compound, space group, case, theory, result
K2InCl3, Immm, -, MACE-MPA-0 (machine-learned potential), incompressibility 17 GPa
TiTaMoRh (110), "F4̄3m, no. 216", 4.4 Å thick layer, HSEsol+SOC, calculated band gap 0.00 eV